{"compound": "SrCd2Ge2", "space_group": "I4/mmm, tetragonal", "system": "aluminum incorporated on the germanium sublattice, site fraction 1/10", "method": "DFT (r2SCAN)", "substitution energy [eV]": -0.09}
{"compound": "Mg2FeGa3", "space_group": "P6_3/mmc, hexagonal", "method": "DFT (r2SCAN)", "lattice constant a [Å]": 5.249, "lattice constant c [Å]": 8.222}
{"compound": "La2NiPdZn", "space_group": "Cm, monoclinic", "method": "MACE-MPA-0 (machine-learned potential)", "elastic Debye temperature [K]": 184.8}
{"compound": "M'-GdTaO4", "system": "lanthanum incorporated on the tantalum sublattice, site fraction 1/4", "method": "DD-r2SCANH", "computed widest gap near the Fermi level [eV]": 4.298, "computed gap between filled and empty levels [eV]": 1.197, "net spin moment of the cell [μB]": 26, "largest spin moment on one atom [μB]": 6.951}
{"compound": "Ni8P", "space_group": "I4/mmm, tetragonal", "method": "DFT-PBEsol", "bulk modulus [GPa]": 235}
{"compound": "Cu3CoSe4", "space_group": "P-43m, cubic", "method": "MACE-MPA-0 (machine-learned potential)", "bulk modulus [GPa]": 26}
{"compound": "EuHg", "space_group": "Pm-3m, cubic", "system": "(110) face, 8.1 Å thin film", "method": "DFT (r2SCAN)", "magnetic moment [μB/atom]": 3.64}
{"compound": "Ge-III", "method": "AM05", "computed widest gap near the Fermi level [eV]": 0.400, "computed gap between filled and empty levels [eV]": 0.400}
{"compound": "FrYO2", "space_group": "P6_3/mmc, hexagonal", "system": "neutral francium vacancy, supercell size: 32 atoms", "method": "RS-DDH", "computed gap between filled and empty levels [eV]": 0.000}
{"compound": "InSn3Se4", "space_group": "P4/mmm, tetragonal", "system": "(110) face, 5.9 Å thin film", "method": "hybrid DFT (HSE06)", "computed band gap [eV]": 0.00}
{"compound": "FeCoPd2", "space_group": "I4/mmm, tetragonal", "system": "(100) face, 5.6 Å thin film", "method": "hybrid DFT (HSE06)", "remark": "doubtful: the cells may be in different spin or electronic states, so their differences needn't come from the stated change", "magnetic moment [μB/atom]": 1.59}
{"compound": "Ti8Al2C3N3", "space_group": "P-3m1", "system": "Ga substituting for Al, 12.5% Ga", "method": "DFT (r2SCAN)", "density of states within about 0.4 eV of the Fermi level [states/eV per atom]": 0.312}
{"compound": "TiPd2In", "space_group": "P63/mmc", "system": "(10-10) surface, 11.4 Å film", "method": "DFT-PBEsol", "surface energy [J/m2]": 1.86}
{"compound": "LaHS2", "space_group": "P2_1/m, monoclinic", "method": "GAM", "remark": "doubtful", "hole mass (harmonic mean over directions) [m_e]": 0.959}
{"compound": "Zn4Hg4TeSSe6", "space_group": "Pm", "method": "DFT-PBEsol", "formation energy [eV/atom]": -0.38}
{"compound": "MnFe2Ni3", "space_group": "P4/mmm, tetragonal", "method": "PET-OMat-S (machine-learned potential)", "volume [Å³/atom]": 11.3}
{"compound": "orthorhombic LaTiO3", "space_group": "Pnma", "method": "r2SCAN+D3(BJ)-ATM", "density of states within about 0.4 eV of the Fermi level [states/eV per atom]": 0.472}
{"compound": "MgAl2TiO6", "space_group": "R3, rhombohedral", "system": "sulfur incorporated on the oxygen sublattice (site 1 of 2), site fraction 1/24", "method": "hybrid DFT (HSE06)", "substitution energy [eV]": 5.41}
{"compound": "ordered Sn0.4Si0.1Ge0.5", "space_group": "Cm, monoclinic", "system": "neutral tin vacancy (site 3 of 4), relative to the pure elements, supercell of 30 atoms", "method": "DFT (r2SCAN)", "formation energy [eV]": 1.70}
{"compound": "YUO4", "space_group": "I4_1/amd, tetragonal", "system": "neutral interstitial lithium, supercell size: 24 atoms", "method": "optPBE-vdW", "remark": "doubtful", "density of states within about 0.4 eV of the Fermi level [states/eV per atom]": 0.703, "spin polarisation near the Fermi level [%]": 89.83}
{"compound": "Pd5S2", "space_group": "C2/c", "system": "(001) surface, 10.7 Å film", "method": "DFT (r2SCAN)", "surface energy [J/m2]": 0.77}
{"compound": "Nb8ReWMo2", "space_group": "C2/m", "method": "v2-sregTM", "density of states within about 0.4 eV of the Fermi level [states/eV per atom]": 0.785}
{"compound": "Cs2CaCl2I2", "space_group": "I4/mmm", "system": "S substituting for Cl, 1 in 10", "method": "DFT-PBEsol", "net spin moment of the cell [μB]": 1, "largest spin moment on one atom [μB]": 0.577}
{"compound": "Ba2MgH6", "space_group": "Fm-3m", "system": "(111) surface, 18.4 Å film", "method": "rev-vdW-DF2", "electron affinity [eV]": 1.55}